DFT results

According to DFT (LDA), NaSeO2F [P21/m, monoclinic] has a calculated band gap Eg of 3.37 eV.

According to AM05, InAl2N2As [P3m1, trigonal] (cell parameters taken from GaAl2N2As) has a density of electronic states g(E) within roughly 0.4 eV on either side of the Fermi level of 0.263 states/eV per atom.

At the DFT-r2SCAN level, PbGe4 (lead germanide) [R-3m, rhombohedral] shows a V/N of 26.0 A^3/atom.

According to DFT-r2SCAN, intermetallic Mg5Ag6Pb [Immm, orthorhombic] has a density ρ of 7.150 g/cm3, an average nearest-neighbour interatomic distance of 2.827 Å, a unit-cell parameter a of 4.684 Å, a cell parameter along the b axis of 6.869 Å, a unit-cell parameter c of 14.09 Å and an average of the 14 shortest interatomic distances from the Pb site of 3.166 Å.

At the DFT-PBEsol level, intermetallic V3Ru3Ga2 [R3m, rhombohedral] shows a V/N of 13.2 A^3/atom.

At the rev-vdW-DF2+U level, GeSnO3 [Pm-3m, cubic] shows a median energy of optical transitions of 4.447 eV.

According to PBEsol+DMFT, intermetallic Co2Pt2Ni [Imm2, orthorhombic] (-0.75% biaxial strain parallel to (001)) has a maximum PM-phase persistent d-shell moment of 1.171 μ_B, a highest instantaneous on-site magnetic moment of the d electrons of 1.748 μ_B and a m*/m_band of 2.536.

According to OFR2, CrCo2Ge [P4/mmm] has a density of electronic states g(E) within roughly 0.2 eV on either side of the Fermi level of 0.428 states/eV per atom, an average vF of 2.769 10⁵ m/s, a spin polarization P close to the Fermi level of 96.50 % and a maximum local spin moment of 2.196 μ_B.

According to DFT-HSE06, MgHg3Se4 (magnesium mercury selenide) [Amm2, orthorhombic] has a calculated band gap Eg of 0.54 eV.

At the TASK level, CdPbO2 (cadmium lead oxide) [Pmm2, orthorhombic] (at a pressure of 8 GPa) shows a calculated direct band gap of 2.165 eV.

At the DFT (LDA) level, MgVO3 [Cmcm] (+2.4% biaxial strain in the (100) plane) shows a calculated band gap Eg of 0.65 eV.

According to DFT-PBEsol, Pd2Pt2Si (palladium platinum silicide) [Cmmm, orthorhombic] has a ΔHf of -0.47 eV per atom.

At the DFT-PBEsol level, Fe3Si2 (iron silicide) [R-3m, rhombohedral] (-0.75% biaxial strain parallel to (0001)) shows a unit-cell parameter a of 4.797 Å, a unit-cell parameter c of 18.01 Å, a density ρ of 6.210 g/cm3, an average nearest-neighbour interatomic distance of 2.367 Å, a shortest Si–neighbor distance in the first coordination shell of 2.357 Å and a maximum distance from Si to its first-shell neighbors of 2.446 Å.

At the DFT-PBEsol level, RaP2O6 [P-31m, trigonal] (remark: doubtful) shows a reciprocal of the direction-averaged inverse hole effective mass of 2.389 mₑ.

According to DFT-PBEsol, ScGa2AlN4 (scandium gallium aluminum nitride) [I-4, tetragonal] has a min. optical phonon freq. at Γ (imag. as negative) of 202.1 cm^-1, an orientationally averaged electronic relative permittivity εr,∞ of 5.965, a mean long-wavelength refractive index of 2.442 and a ne − no of 0.008.

According to DFT-PBEsol, CoPtPdSi3 (cobalt platinum palladium silicide) [P4mm, tetragonal] (at a pressure of 10 GPa) has a density of electronic states g(E) within roughly 0.2 eV on either side of the Fermi level of 0.488 states/eV per atom.